Computed values

Within r²SCAN+rVV10, a 5-atom Au cluster on bare WC(0001), ending in W (lowest heaped or upright form) is found to have a shortest Au-Au distance within the cluster of 2.71 Å, a shortest distance to a surface W atom of 2.68 Å, a net Bader charge on the cluster of -2.13 e, a net Hirshfeld spin moment on the cluster of 0.0 μB and an adhesion energy against the free cluster frozen in this shape (positive if bound) of 12.50 eV.
Within r²SCAN+rVV10, Au_2 cluster on TiN(111) with O at 100% of the next-layer N sites (lowest-energy 3D or upright configuration) (remark: an idealized termination) is found to have a shortest Au-Au distance within the cluster of 2.46 Å, a shortest distance to a surface O atom of 2.11 Å, a net Bader charge on the cluster of 0.06 e, a net Hirshfeld spin moment on the cluster of 0.0 μB and an adhesion energy against the free cluster frozen in this shape (positive if bound) of 1.02 eV.